BaSr3Ca2Mo2O12 [R3m, No. 160] | DFT-r2SCAN | crystal density 5.03 g/cm³
Ca4RuZn [C2/c, No. 15] | DFT-r2SCAN | crystal density 3.09 g/cm³
C5H5BF4KNO [Pbcm, No. 57] | r2SCAN+rVV10 | crystal density 1.84 g/cm³
Sr2P3 [Pnna, No. 52] | DFT-r2SCAN | crystal density 3.62 g/cm³